First-principles data

ScIn3O6 [R3]
functional: WC
remark: doubtful: it includes the strain energy of another functional's geometry
formation energy: -2.07 eV atom⁻¹

L12 CuNi3
functional: SevenNet-0 (machine-learned potential)
formation energy: 0.03 eV atom⁻¹

ordered In2.5Al0.5N2P [No. 8]
functional: LAK
remark: doubtful: it includes the strain energy of another functional's geometry
formation energy: -0.29 eV atom⁻¹

Pt2Ni2SiGe3 [Pm]
functional: r2SCAN
remark: doubtful: it includes the strain energy of another functional's geometry
formation energy: -0.41 eV atom⁻¹

ordered Sn0.5Ge2Si0.5N4 [No. 160]
functional: LDA
remark: doubtful: it includes the strain energy of another functional's geometry
formation energy: -0.42 eV atom⁻¹

PbZnCdSn2S5 [No. 107]
functional: PBE
formation energy: -0.45 eV atom⁻¹

NaBiSn2O6 [No. 123]
functional: SevenNet-0+D3(BJ) (machine-learned potential)
formation energy: -1.57 eV atom⁻¹

RbCoGe3O8 [No. 5]
functional: PBE+U
formation energy: -1.96 eV atom⁻¹

LaFe2P2 [I4/mmm]
functional: SevenNet-0 (machine-learned potential)
formation energy: -1.04 eV atom⁻¹

delta-MoN [P63mc]
functional: SevenNet-0 (machine-learned potential)
formation energy: -0.48 eV atom⁻¹
expt.: MoN (phase not stated): formation enthalpy = -17 kcal/mol

ordered AlP0.5As0.5 [No. 216]
functional: r2SCAN
remark: doubtful: it includes the strain energy of another functional's geometry
formation energy: -0.68 eV atom⁻¹

SrCaMn2Bi4 [P4mm]
functional: PET-OMat-S (machine-learned potential)
remark: not the ground state
formation energy: -0.24 eV atom⁻¹

HfSiC2 [No. 186]
functional: SevenNet-0 (machine-learned potential)
formation energy: -0.19 eV atom⁻¹

LiO [P-62m]
functional: PBEsol
formation energy: -1.48 eV atom⁻¹
expt.: Li2O2 (P63/mmc): formation enthalpy = -634.3 kJ/mol (298.15 K)

In3Al5As8 [Cm]
functional: r2SCAN
remark: doubtful: it includes the strain energy of another functional's geometry
formation energy: -0.53 eV atom⁻¹

spinel CuCr4FeS8
functional: revPBE
remark: doubtful: it includes the strain energy of another functional's geometry
formation energy: -0.58 eV atom⁻¹

Pb2TiSnO6 [No. 107]
functional: PBE
remark: doubtful: it includes the strain energy of another functional's geometry
formation energy: -1.92 eV atom⁻¹

ordered InP0.25As0.5Sb0.25 [No. 39]
functional: vdW-DF-cx
remark: doubtful: it includes the strain energy of another functional's geometry
formation energy: -0.14 eV atom⁻¹

ordered AlTe0.5Se0.25S0.25 [No. 6]
functional: MACE-MPA-0 (machine-learned potential)
formation energy: -0.50 eV atom⁻¹

TaWSe2Te2 [No. 156]
functional: rev-vdW-DF2
formation energy: -0.40 eV atom⁻¹

CuIn [No. 123], started as P4/mmm
functional: PBEsol
remark: doubtful: it includes the strain energy of another functional's geometry
formation energy: 0.14 eV atom⁻¹

wurtzite aluminum antimonide
functional: r2SCAN+D3(BJ)
formation energy: -0.23 eV atom⁻¹
expt.: AlSb (zincblende, F-43m): formation enthalpy = -50.2 kJ/mol (300 K)

Li7Pb2 [No. 65]
functional: AM05
formation energy: -0.29 eV atom⁻¹

TaRu2 [Fd-3m]
functional: RPBE
remark: doubtful: it includes the strain energy of another functional's geometry
formation energy: -0.06 eV atom⁻¹